Compound & Space group & Case & Theory & Shortest H-Ti distance [Å] & Shortest H-Si distance [Å] & Distance of H from the nearest ideal Si site [Å] & Length of H's hop [Å] \\
\hline
TiSi2 & Cmcm & H(i) diffusion, H adjacent to 1 Ti and 3 Si at the highest saddle for diffusion parallel to the (010) plane & DFT-r2SCAN & 1.76 & 1.78 & 1.65 & 1.69 \\